Q: What does GGA-PBEsol give for IrMn3Ag2 (space group Pm) (-1% biaxial strain in the (001) plane)?
A: The longest distance from Ir to its first shell of neighbours is 2.924 Å and the strain normal to the (001) plane is 1.200 %.